TaHfInC (P-6m2); HSE06 hybrid DFT; lowest zone-center optical phonon frequency (negative if imaginary): 52.50 cm⁻¹
Lu (P63/mmc), +1% biaxial strain in the (11-20) plane; HSE06 hybrid DFT; lowest zone-center optical phonon frequency (negative if imaginary): 62.59 cm⁻¹
monoclinic KAlTe2 (No. 5); r2SCAN meta-GGA; lowest zone-center optical phonon frequency (negative if imaginary): 29.02 cm⁻¹; mean electronic dielectric constant ε∞: 3.863; directionally averaged long-wavelength refractive index: 1.966
orthorhombic Fe2BiSbO8 (No. 71); SevenNet-0 (machine-learned potential); lowest zone-center optical phonon frequency (negative if imaginary): 68.28 cm⁻¹
rhombohedral LaFeAl4Ge2 (No. 166); r2SCAN meta-GGA; lowest zone-center optical phonon frequency (negative if imaginary): 90.45 cm⁻¹
hexagonal HfZr2 (No. 191), under biaxial strain of -1.5% in the (0001) plane, other dimensions fixed; HSE03; lowest zone-center optical phonon frequency (negative if imaginary): 115.3 cm⁻¹
wurtzite indium(III) arsenide (No. 186), +1% uniaxial strain parallel to [11-20]; r2SCAN meta-GGA; lowest zone-center optical phonon frequency (negative if imaginary): 42.00 cm⁻¹
orthorhombic SrCuYS3 (No. 63); MACE-MPA-0 (machine-learned potential); lowest zone-center optical phonon frequency (negative if imaginary): 56.22 cm⁻¹
monoclinic ThSe2Cl2 (No. 12); rVV10; lowest zone-center optical phonon frequency (negative if imaginary): 36.75 cm⁻¹
tetragonal lead diselenide (No. 140), -1.5% uniaxial strain parallel to [100]; PET-OMAD-S (machine-learned potential); lowest zone-center optical phonon frequency (negative if imaginary): -55.04 cm⁻¹
Li2In2S3Se (C2); HSE06 hybrid DFT; lowest zone-center optical phonon frequency (negative if imaginary): 82.92 cm⁻¹
cubic Rb2PdH6 (No. 225), +0.8% uniaxial strain parallel to [110]; r2SCAN meta-GGA; lowest zone-center optical phonon frequency (negative if imaginary): 75.43 cm⁻¹; mean electronic dielectric constant ε∞: 2.654; directionally averaged long-wavelength refractive index: 1.629
tetragonal Hf2Zr2CN3 (No. 123); DFT (PBEsol); lowest zone-center optical phonon frequency (negative if imaginary): 151.0 cm⁻¹; phonon-limited basal-plane resistivity at 300 K: 12.81 uOhm cm; phonon-limited electrical resistivity ρc at 300 K: 12.66 uOhm cm; λ: 0.547; electronic mean free path ℓ at 300 K: 7.315 nm
monoclinic zinc tin trioxide (No. 12); rVV10; lowest zone-center optical phonon frequency (negative if imaginary): 95.60 cm⁻¹
LaCu2Sn3 (P6/mmm), on the lattice of LaCu2Ga3; r2SCAN meta-GGA; lowest zone-center optical phonon frequency (negative if imaginary): -78.38 cm⁻¹
orthorhombic InGaAl3P5 (No. 44), (001) plane strained biaxially by +0.5%; r2SCAN meta-GGA; lowest zone-center optical phonon frequency (negative if imaginary): 68.94 cm⁻¹; mean electronic dielectric constant ε∞: 8.150; directionally averaged long-wavelength refractive index: 2.855